Computed values

formula  space group  functional  remark  result
Ca2ZnSO6  R-3  DFT (r2SCAN)  -  calculated smallest direct gap 2.651 eV
cubic VRu3  No. 221  RPA@PBEsol  doubtful: it includes the strain energy of another functional's geometry  formation energy -0.1 eV per atom